{"compound": "D019 Ni3Sn", "system": "substitutional Bi on the Sn site (Bi_Sn), substituted fraction x = 1/6", "method": "r²SCAN", "remark": "doubtful: the average over energy may be far from the value at the Fermi level itself, and can even change the other way", "DOS near E_F (about ±0.4 eV) [states/eV per atom]": 0.800}
{"compound": "Ta2Pt9Al intermetallic", "space_group": "P4/mmm", "system": "substitutional Nb on the Ta site (Nb_Ta), substituted fraction x = 1/4", "method": "WC", "remark": "doubtful: it includes the strain energy of another functional's geometry", "substitutional energy [eV]": 0.17}